Computed values

## rhombohedral AgAl31Sb8As24 [R3m, No. 160]
HSE results
calculated band gap: 0.00 eV

## monoclinic Cu2CdSiSe2S2 [C2, No. 5]
HSE results
calculated least direct gap: 1.88 eV

## monoclinic Mn6GeSi [C2/m, No. 12]
r²SCAN results
bulk modulus: 80 GPa

## Li3Sr2Sn5 [Ibam], (130) surface
r²SCAN results
surface energy: 0.54 J/m²

## cubic La4Sn3 [I-43d, No. 220]
r²SCAN+rVV10 results
volume: 33.5 Å³ per atom

## rhombohedral Ti4CuN2 [R-3m, No. 166]
r²SCAN results
volume: 12.3 Å³ per atom

## VSe2 [P63/mmc]
rev-vdW-DF2 results
volume: 19.7 Å³ per atom

## hexagonal V12Al3C8 [P63/mcm, No. 193], Fe interstitial defect
r²SCAN results
remark: with the framework broken
binding energy of one added Fe atom: -3.20 eV

## chalcopyrite-type ZnGeP2 (100) surface
r²SCAN results
surface energy: 0.98 J/m²

## tetragonal AgCuCdGeSe4 [I-4, No. 82], Fe interstitial defect
the study of a defect (r²SCAN, against HSE06's band edges) results
defect's formation energy in mid-gap, under the growth that favours it: 1.53 eV
interstitial's formation energy in mid-gap, from its element: 1.13 eV

## SrSc2Te4 [Pnma]
r²SCAN+rVV10 results
calculated band gap: 0.69 eV

## tetragonal SrTi3N [P4/mmm, No. 123]
HSE results
calculated band gap: 0.00 eV

## tetragonal Ni5Si2 (211) surface [P4/mmm, No. 123], no spin
r²SCAN results
work function: 4.76 eV

## inverse spinel MgIn2O4 (110) surface [Imma, No. 74]
r²SCAN results
ionization potential: 5.63 eV

## trigonal Zn8Ge8MoTe7O48 [P312, No. 149]
r²SCANh results
energy of formation: -1.48 eV per atom

## rhombohedral ZnGaPS [R3m, No. 160]
r²SCAN+rVV10 results
net moment: 0.00 μB per atom

## orthorhombic Y6InSi2 (010) surface [Immm, No. 71]
r²SCAN results
surface energy: 1.22 J/m²

## orthorhombic ScNi12B6 [Cmc21, No. 36]
GGA-PBEsol results
density: 7.36 g/cm³
energy above competing phases: 31 meV/atom
states at Fermi level: 0.47 per eV per atom

## orthorhombic La5Pb2Sb (010) surface [Pbam, No. 55]
r²SCAN+rVV10 results
surface energy: 0.93 J/m²

## β-Ge3N4
r²SCANh results
calculated band gap: 3.59 eV

## alpha-Zn3P2 [P42/nmc]
derived from HSE06, and from the study of doping limits (r²SCAN, against HSE06's band edges) results
span between the two doping limits: 0.92 eV

## tetragonal Ti2WSi2 (201) surface [P4/mbm, No. 127]
r²SCAN results
work function: 4.59 eV

## orthorhombic YNiCu (011) surface [Cmcm, No. 63], no spin
r²SCAN results
surface energy: 1.25 J/m²

## hexagonal KPt6TlB2 [P6/mmm, No. 191]
r²SCAN+rVV10 results
volume: 15.6 Å³ per atom